DFT results

Hg₂ORb₄ (C2/m)
functional: r²SCAN
E_f: -0.56 eV atom⁻¹

La6YAg5 (Cmmm)
functional: r²SCAN
E_f: -0.16 eV atom⁻¹

Ag₂GaInSr (Imm2)
functional: r²SCAN
E_f: -0.34 eV atom⁻¹

Y2Ni12P7 (P-3)
functional: r²SCAN
E_f: -0.80 eV atom⁻¹

Ag₂Ga₉In₃ (Immm)
functional: r²SCAN
E_f: 0.06 eV atom⁻¹

AuCuSi₂Sr (I4̄m2)
functional: r²SCAN
E_f: -0.45 eV atom⁻¹

Na2ErSbS4 (P2/m)
functional: r²SCAN
E_f: -1.45 eV atom⁻¹

Li₂NiO₆Rh₂ (C2/m)
functional: r²SCAN+U
E_f: -1.36 eV atom⁻¹

C₁₉H₁₆N₂O₄ (P1)
functional: r²SCAN+rVV10
E_f: -0.20 eV atom⁻¹

Li6Pt2O7 (P-1)
functional: r²SCAN
E_f: -1.54 eV atom⁻¹

Al₆Ga₂Pt (Immm)
functional: r²SCAN
E_f: -0.34 eV atom⁻¹

B₂BaCdO₅ (C2)
functional: r²SCAN
E_f: -2.51 eV atom⁻¹

Al₂AuSc (Cmcm)
functional: r²SCAN
E_f: -0.62 eV atom⁻¹

C18H36F6N4NiO6S4 (P-1)
functional: r²SCAN+rVV10
E_f: -0.47 eV atom⁻¹

BiPdTe (Pmn2₁)
functional: r²SCAN+rVV10
E_f: -0.34 eV atom⁻¹

Br₈Na₂Pb₃ (C2/m)
functional: r²SCAN+rVV10
E_f: -1.24 eV atom⁻¹